the (11-20) Tl<sub>3</sub>Pt<sub>2</sub> surface (R-3c) was studied in DFT-r2SCAN, where its WF equals 3.9 eV.
the (221) TiHf<sub>2</sub>Si<sub>2</sub> surface (P4/mbm) was studied in DFT-PBEsol, where its WF equals 4.1 eV.
Within DFT-r2SCAN, the (014) ordered TiGe<sub>0.25</sub>Si<sub>0.75</sub> surface (P2<sub>1</sub>/m) is found to have a WF of 4.4 eV.
the (10-10) AlTa<sub>4</sub>C<sub>3</sub> MAX phase surface was studied in DFT-r2SCAN, where its WF equals 3.8 eV.
the (010) Zr<sub>2</sub>Se<sub>2</sub>S surface (C2/m) was studied in DFT-r2SCAN, where its WF equals 4.3 eV.
Within DFT-r2SCAN, the (110) face of V<sub>3</sub>O<sub>7</sub> (trivanadium heptoxide) (I4/mmm) is found to have a WF of 5.5 eV.
Within DFT-r2SCAN, the (310) surface of Ho2Ir3Ga9 (Cmcm) is found to have a WF of 3.7 eV.
Within DFT-r2SCAN, the (021) Zr<sub>8</sub>N<sub>5</sub> surface (C2/m) is found to have a WF of 3.3 eV.